DFT results

1. BaCu$_{2}$Te$_{2}$ (space group Pnma, No. 62), (010) slab, 6.6 Å thick layer: DFT-LDA E$_{vac}$ − E$_{CBM}$ 2.92 eV